DFT results

Calculations on YPtSn [F-43m, no. 216] with SCAN yield a volume of 23.7 Å³/atom.
With DFT-PBEsol, we obtain for Cs2H2SeSO8 [Pc, no. 7] a volume of 16.9 Å³/atom.